VCoSi in Amm2, +1.5% biaxial strain in the (001) plane by DFT-PBEsol → longest distance from Co to its first shell of neighbours 2.704 Å, strain normal to the (001) plane -0.980 %